DFT (PBEsol) predicts that C diffusion along the Σ3 (110) twist grain boundary in bcc Mo (remark: the same calculation in r2SCAN missed its lab check) has an energy of substitutional C above the most favourable C configuration there of 1.92 eV and an energy of interstitial C above the most favourable C configuration there of 0.00 eV.

DFT (PBEsol) predicts that grain boundary diffusion of C along the Σ5 (210)[001] symmetric tilt grain boundary in fcc Ir (remark: the same calculation in r2SCAN missed its lab check) has an energy of substitutional C above the most favourable C configuration there of 0.57 eV and an energy of interstitial C above the most favourable C configuration there of 0.00 eV.